DFT results

Sc2Ga2Al (#127), point defect Al_{Sc}[0], 30-atom cell, chemical potentials of the pure elements by r²SCAN → E_form 2.11 eV
Y4Zr3O12 (P-1), Hf substituting for Zr (site 2 of 2), 1 in 6 by HSE (remark: doubtful: two programs disagree under PBEsol) → energy of substitution -0.10 eV
Mg3Ni4P4 (#12), point defect V_{Mg}[0] (6-fold site), 33-atom cell, chemical potentials of the pure elements by DFT-LDA (remark: doubtful: it includes the strain energy of another functional's geometry) → E_form 1.39 eV
Sc2HfN2 (R-3m), neutral Sc vacancy, 35-atom cell by MGGAC → electronic DOS in a window of about ±0.4 eV centered on the Fermi energy 0.457 states/eV per atom